Computed values

compound & system & method & remark & result \\
\hline
Ti diffusion along the coincidence interface of Ru(0001) with two sheets of graphene & 13:16 surface unit cell match, twist angle 13.9°, graphene strain -1% and -1% & RPBE+D4 & the same calculation in r2SCAN missed its lab check; an idealized interface; its electronic state is unsure; its dispersion energy is unsure & energy of the substitutional Ti above the most stable state of Ti there 0.00 eV; energy of the pair of substitutional Ti and a vacancy on Ru sites above the most stable state of Ti there 1.43 eV \\
intragranular diffusion of Ti in bulk Al & - & RPBE & the same calculation in r2SCAN missed its lab check & energy of the substitutional Ti above the most stable state of Ti there 0.00 eV; energy of the pair of substitutional Ti and a vacancy on Al sites above the most stable state of Ti there 0.57 eV \\